Simulation summary

Calculations on BiLa2Mg2SbO (space group Cmcm, #63) with DFT-r2SCAN yield a density of states within about 0.4 eV of the Fermi level of 0.437 states/eV per atom and an energy of mixing from Mg2La2Sb2O and Mg2La2Bi2O in the I4/mmm structure of 2.100 meV/atom.
With DFT-r2SCAN, we obtain for a neutral S vacancy (site 3 of 6) in Mo3VS6Se2 (space group P3m1) (36-atom cell) a density of states within about 0.4 eV of the Fermi level of 0.171 states/eV per atom, a spin polarisation near the Fermi level of -30.44 %, a net spin moment of the cell of 2.791 μB and a largest spin moment on one atom of 0.943 μB.
Calculations on In4Ni (space group R-3m, #166) with r²SCAN+rVV10 yield a density of states within about 0.4 eV of the Fermi level of 0.450 states/eV per atom.
With PBEsol+D3, we obtain for the point defect Cu_Ca× in Cu2Ca2PAs (space group P-6m2, #187) (24-atom simulation cell) a density of states within about 0.4 eV of the Fermi level of 0.134 states/eV per atom.